Computed values

hexagonal HoPtAu (No. 189) by r²SCAN → bulk modulus B 131 GPa
CrB-type nickel monoboride by r²SCAN → bulk modulus B 278 GPa
orthorhombic NbMn3Al8 (No. 47) by r²SCAN → bulk modulus B 99 GPa
hexagonal TiVCrSb3 (No. 188) by r²SCAN → bulk modulus B 83 GPa
tetragonal Ta5Ni2C5 (No. 139) by r²SCAN → bulk modulus B 295 GPa
Co2GeS4 (I-4) by r²SCAN → bulk modulus B 50 GPa
orthorhombic MoAsO4 (No. 33) by r²SCAN+U → bulk modulus B 70 GPa
Ni4Sb3Te2 (P63/mmc) by r²SCAN → bulk modulus B 49 GPa
orthorhombic Mg2MnAl3 (No. 63) by r²SCAN → bulk modulus B 71 GPa
orthorhombic Co2Si3O8 (No. 24) by r²SCAN → bulk modulus B 63 GPa
tetragonal zinc aluminum telluride (No. 82) by r²SCAN+rVV10 → bulk modulus B 37 GPa
cubic HfVPt6 (No. 225) by r²SCAN → bulk modulus B 247 GPa
monoclinic Ge2MoO7 (No. 5) by r²SCAN → bulk modulus B 89 GPa
cubic Sn3Sb4 (No. 215) by r²SCAN+rVV10 → bulk modulus B 35 GPa
BaHg2(AsO4)2 (P21/c) by r²SCAN → bulk modulus B 38 GPa
rhombohedral Fe3GaC (No. 166) by r²SCAN → bulk modulus B 159 GPa
triclinic Gd3Y5O12 (No. 1) by r²SCAN → bulk modulus B 146 GPa
tetragonal WRe3 (No. 131) by r²SCAN → bulk modulus B 366 GPa
orthorhombic WMnIr2 (No. 25) by r²SCAN → bulk modulus B 275 GPa
tetragonal CdIn2GeAs4 (No. 121) by r²SCAN → bulk modulus B 59 GPa
orthorhombic Ca3Pd2Zn9 (No. 71) by r²SCAN → bulk modulus B 71 GPa
orthorhombic NaCdAs (No. 62) by r²SCAN+rVV10 → bulk modulus B 47 GPa
tetragonal InGaGe2Te (No. 119) by r²SCAN+rVV10 → bulk modulus B 53 GPa
monoclinic Sr3Ti2VN6 (No. 11) by GGA-PBEsol → bulk modulus B 133 GPa